At the MS1 level, wurtzite gallium phosphide [P6₃mc, No. 186] (uniaxial strain ε = -0.8% along [11-20]) shows a strain-induced change in total energy of 0.740 meV atom⁻¹ and a uniaxial tensile stress (negative in compression) of -1.495 GPa.